Calculated properties

mBJ predicts that rhombohedral BiFeO3 (R3c) (+2.4% biaxial strain in the (0001) plane) (remark: doubtful) has an orientationally averaged effective hole mass (harmonic average) of 1.697 m₀. r2SCAN meta-GGA gives ordered PbZr0.5Ti0.5O3 (Pmm2, #25) ((001) biaxial strain, ε = +4.5%) (remark: doubtful: the cells may differ in a second way, such as a distortion that only some of them made, so their differences needn't come from the stated change) an orientationally averaged effective hole mass (harmonic average) of 0.566 m₀.